First-principles data

## monoclinic BiCeLi3As (space group #12)
r²SCAN results
theoretical energy gap: 0.00 eV

## AlV2C MAX phase (space group #194)
HSEsol results
DOS near E_F (about ±0.4 eV): 0.378 states/eV per atom